crystal	symmetry	case	functional	remark	result
magnesium hafnium titanium oxide (MgHfTi2O7)	C2	F_O center (site 1 of 4), 1 out of 21	WC	-	net spin moment of the cell 1 μB; largest spin moment on one atom 0.634 μB
Cd5ZnS6	Pm	neutral Cd vacancy (site 5 of 5), 24-atom cell	r2SCAN meta-GGA	doubtful: the moment doesn't fit the electron count, so bands are partly filled on this k-mesh	net spin moment of the cell 1.859 μB; largest spin moment on one atom 0.349 μB
beta-Y2Si2O7	C2/m	Mn substituting for Si, 1 in 6	r²SCAN-L	-	net spin moment of the cell 3 μB; largest spin moment on one atom 2.500 μB
Al7P3As4	R3m	neutral Vac_Al center (site 5 of 7), 42 atoms/cell	PBEsol+SOC	doubtful: the moment doesn't fit the electron count, so bands are partly filled on this k-mesh	net spin moment of the cell 1.496 μB; largest spin moment on one atom 0.218 μB; largest orbital moment on one atom, in size 0.001 μB
antifluorite Li2O	-	Pd_Li center, 1 out of 32	r2SCAN meta-GGA	-	net spin moment of the cell 1 μB; largest spin moment on one atom 0.607 μB
gallium aluminum antimonide (GaAl6Sb7)	R3m	neutral Vac_Al center (site 5 of 6), 42 atoms/cell	GAM	doubtful	net spin moment of the cell 1 μB
hafnon (HfSiO4)	-	Re_Hf center, 1 out of 8	DFT-LDA	-	net spin moment of the cell 1 μB; largest spin moment on one atom 0.719 μB
LiScPb2O6	R3	In substituting for Pb (site 1 of 2), 25% In	DFT-LDA	-	net spin moment of the cell 1 μB; largest spin moment on one atom 0.208 μB
silver bismuth fluoride (AgBiF5)	C2/c	Cu_Ag center, 1 out of 4	HSE06 hybrid DFT	-	net spin moment of the cell 0.000 μB; largest spin moment on one atom 0.817 μB
Ti-Co-Ag compound Ti8Co3Ag	P4/mmm	Cu_Ag center, 1 out of 4	DFT (PBEsol)	doubtful	net spin moment of the cell 2.966 μB
zinc-blende SiGe	F-43m	Zn substituting for Si, 1 in 27	DFT (PBEsol)	doubtful: the moment doesn't fit the electron count, so bands are partly filled on this k-mesh	net spin moment of the cell 0.750 μB; largest spin moment on one atom 0.049 μB
magnesium zinc sulfide (MgZn2S3)	Pmn21	P_S center (next to 1 Mg and 3 Zn), 1 out of 12	r2SCAN meta-GGA	doubtful: the moment doesn't fit the electron count, so bands are partly filled on this k-mesh	net spin moment of the cell 0.778 μB; largest spin moment on one atom 0.265 μB
lithium gold nitride (Li7AuN2)	Cmmm	neutral Vac_Li center (12-fold site), 40 atoms/cell	r2SCAN meta-GGA	-	net spin moment of the cell 1 μB; largest spin moment on one atom 0.424 μB
Ti-Rh-Co compound Ti4Rh3Co	P4/mmm	vanadium substituting for Ti (13-fold site), 1 out of 16	r²SCAN+rVV10	doubtful	net spin moment of the cell 4.912 μB
Rb3PoH	R-3m	neutral H vacancy, 35-atom cell	r2SCAN meta-GGA	-	net spin moment of the cell 1 μB; largest spin moment on one atom 0.021 μB
Mg2OS	Pmmn	neutral Mg_i center, 32 atoms/cell	AM05	doubtful: the moment doesn't fit the electron count, so bands are partly filled on this k-mesh	net spin moment of the cell 0.740 μB; largest spin moment on one atom 0.081 μB
CsHF	C2/m	Ba substituting for Cs, 1 in 8	DFT (PBEsol)	doubtful	net spin moment of the cell 0.111 μB; largest spin moment on one atom 0.001 μB
ordered FrCl0.25Br0.75	Pm-3m	Te_Br center, 1 out of 12	DFT (PBEsol)	-	net spin moment of the cell 1 μB; largest spin moment on one atom 0.753 μB
CuNi2TeO6	R3	Al_Cu center, 1 out of 4	HSE06 hybrid DFT	-	net spin moment of the cell 2.002 μB; largest spin moment on one atom 1.708 μB
Ga7Te10	R32	V substituting for Te (site 4 of 5), 1 in 20	TASK	-	net spin moment of the cell 3 μB; largest spin moment on one atom 2.717 μB
cubic diamond (C)	-	Cl_C center, 1 out of 54	DFT (PBEsol)	doubtful	net spin moment of the cell 0.332 μB; largest spin moment on one atom 0.040 μB
kesterite Cu2ZnGeS4	-	Se_Cu center (site 2 of 2), 1 out of 8	vdW-DF2	-	net spin moment of the cell 0.991 μB; largest spin moment on one atom 0.270 μB
beryllium zinc tin arsenide (BeZnSn2As4)	I-4	Bi_Sn center (site 1 of 2), 1 out of 10	PBEsol+U	doubtful: the moment doesn't fit the electron count, so bands are partly filled on this k-mesh	net spin moment of the cell 0.805 μB; largest spin moment on one atom 0.065 μB
V-Co-Al compound V2CoAl	I4/mmm	neutral vanadium-on-Al antisite, 32 atoms/cell	DFT-LDA	doubtful	net spin moment of the cell 0.158 μB
Mg7ZnO8	P4/mmm	neutral Mg vacancy (site 4 of 4), 32-atom cell	PBEsol+D3(BJ)	doubtful: the moment doesn't fit the electron count, so bands are partly filled on this k-mesh	net spin moment of the cell 1.725 μB; largest spin moment on one atom 0.152 μB
Al6C3N2	R-3m	S_C center (6-fold site), 1 out of 12	mBEEF	doubtful	net spin moment of the cell 0.446 μB; largest spin moment on one atom 0.013 μB
calcium manganese oxide (Ca2MnO3)	P-3m1	Bi_Mn center, 1 out of 4	optPBE-vdW	doubtful	net spin moment of the cell 14 μB
barium calcium ruthenium oxide (Ba3CaRu2O9)	P63/mmc	Cl_O center (next to 1 Ru), 1 out of 18	TASK	not the ground state; doubtful: the moment doesn't fit the electron count, so bands are partly filled on this k-mesh	net spin moment of the cell 7.333 μB; largest spin moment on one atom 1.532 μB
wolframite-type MgWO4	P2/c	Nb_W center, 1 out of 4	r2SCAN meta-GGA	-	net spin moment of the cell 1 μB; largest spin moment on one atom 0.372 μB
rhombohedral GeTe	-	vanadium substituting for Ge, 1 out of 16	DFT-LDA	-	net spin moment of the cell 3 μB; largest spin moment on one atom 2.397 μB
sodium lithium tantalum sulfide (NaLiTa2S4)	P-3m1	neutral Vac_Li center, 72 atoms/cell	DFT-LDA	doubtful	net spin moment of the cell 0.058 μB; largest spin moment on one atom 0.003 μB
hexagonal Ni3In	-	Pt_Ni center, 1 out of 18	MS1	doubtful	net spin moment of the cell 7.733 μB